{"compound": "Mo(110), with half a layer of O in threefold hollows (2×1)", "system": "C atom (bonded to H and 2 C; one of 3 alike) of intact adsorbed pyridine, coverage 0.89 per nm²", "method": "r2SCAN on r2SCAN+rVV10 geometries", "Bader charge of C (ground state) [e]": 0.00, "Bader charge of C (with the core hole, counting its charge) [e]": -1.26, "adsorbate's gain of Bader electrons with the core hole (which overstates the charge transfer)": 0.83, "range of the initial-state C 1s shifts over the like atoms (highest less lowest) [eV]": 0.28}